DFT results

[Au(CH2N5)(H2O)] in aqueous solution (linear, singlet, ligand bound by 1 ring N; ligand, in any protonation state: 5-aminotetrazolate) was studied in ωB97M-V/SMD//B3LYP-D4 with no outer waters, where its Wiberg bond order of the Au–N(ring) bond equals 0.49 and its Au–OH2 Wiberg bond index equals 0.27.

Within harmonic transition-state theory on r²SCAN+rVV10//rev-vdW-DF2, the reaction AlCpI* → Al(Cp)* + I* on Al/Ir-terminated IrAl(110) (remark: the same calculation in rev-vdW-DF2 missed its lab check on barriers; the saddle has no imaginary mode on a rigid slab; close to its periodic image, so may depend on the cell's size) is found to have a lg(k_fwd/s⁻¹) at 200 °C of 5.2, a lg(k_fwd/s⁻¹) at 300 °C of 6.4, a lg(k_fwd/s⁻¹) at 400 °C of 7.3 and a log10 of the backward rate constant in site⁻¹ s⁻¹ at 300 °C and unit coverages of 4.9.